With transition-state theory on rev-vdW-DF2//r2SCAN+rVV10 (no better than guessing on published processes), we obtain for the initial uptake of tetrakis(dimethylamido)hafnium after the inhibitor acetylacetone (enol) (100 Pa; a full layer wherever it stays) on a-WO3 (4.1 OH/nm², model of W native oxide) vs. a-HfO2 (6.7 OH/nm²) (10 Pa precursor partial pressure) (remark: this method missed its lab check on sticking probabilities; first steps on ideal surfaces, not a film's selectivity; one patch of a glass that a learned potential made; the limits are for a further step that takes 1 s or no time; this approach missed its lab check on selectivity; uptake on HfO2 may be too low; uptake on oxidised W is rough) a lower-bound estimate of the decadic logarithm of the uptake-rate ratio of oxidised W to HfO2 at 150 °C of 17.6, a lower-bound estimate of the decadic logarithm of the uptake-rate ratio of oxidised W to HfO2 at 250 °C of 16.2, an upper limit of the base-10 logarithm of the uptake rate on oxidised tungsten relative to HfO2 at 150 °C of 23.8 and an upper limit of the base-10 logarithm of the uptake rate on oxidised tungsten relative to HfO2 at 250 °C of 24.0.